Simulation summary

We ran LAK on r2SCAN geometries on a Zn atom (bonded to 4 O; 2.90 Å from the defect) at an O vacancy holding one H (charge +1; as H on metal; the missing O was bonded to 2 In and 1 Zn; nearest metals In at 2.0 Å, In at 2.1 Å, Zn at 2.2 Å, Zn at 3.1 Å and Ga at 3.2 Å) in amorphous InGaZnO4 of low density (5.24 g/cm³) (remark: such values missed their lab check; a learned potential made the glass) and found that its quadrupole coupling C_Q of ⁶⁷Zn is 26.7 MHz.